{"formula": "Cd₂Sn₂Sb₃P", "sg": "C2", "xc": "HSE06", "calculated smallest direct gap [eV]": 0.343, "orientationally averaged effective hole mass (harmonic average) [m_e]": 0.060}
{"formula": "Mo₄Te₅S₃", "sg": "Cm", "case": "shear strain of +4.5% between the [001] and [010] directions", "xc": "rVV10", "calculated smallest direct gap [eV]": 0.919}
{"formula": "In2Al2SbAs3", "sg": "P3m1", "xc": "HSE06", "calculated smallest direct gap [eV]": 0.806}
{"formula": "SnSi₅N₈", "sg": "F4̄3m", "xc": "r2SCAN", "calculated smallest direct gap [eV]": 4.035}